Compound  Symmetry  Method  Result
Zr-Ag-Au compound ZrAgAu  P6̄m2  r²SCAN  electric field gradient V_zz at Zr 4.71 ×10²¹ V/m²; zirconium electric field gradient (EFG) asymmetry parameter 0.00; absolute value of eQV_zz/h at the zirconium nucleus 20.0 MHz; Zr NQR frequency ν_NQR (highest line) 6.01 MHz; electric field gradient V_zz at Ag 11.6 ×10²¹ V/m²; silver electric field gradient (EFG) asymmetry parameter 0.00
Mg-Mn-Ru-Ga compound MgMnRu₄Ga₂  P4/mmm  r²SCAN  G-modulus 104 GPa; E-modulus 264 GPa; Poisson ratio 0.27; mass per unit volume 9.48 g/cm^3; inverse volume compressibility 195 GPa; universal anisotropic index 0.65
InCr(BF₄)₂  C2/m  HSE  calculated bandgap 1.19 eV
Sr-Pd-Bi compound SrPdBi  I4₁md  r2SCAN+rVV10  density of states at the Fermi level 0.37 per eV per atom